- Rh(111) (clean surface), Hf atom (bonded to 3 N, H and C, and to 3 Rh of the surface) of intact adsorbed HfCp(NMe2)3, θ = 1.01 nm⁻²: r2SCAN ΔSCF on r2SCAN+rVV10 geometries (remark: its lab check passed, but had no case like this; partly dissociated, with a bond stretched by over 18%; its calibration, in a metal, may not carry over; less sure for a transition metal in a compound) BE(Hf 4f7/2) relative to the Fermi edge with single-line experimental calibration 15.35 eV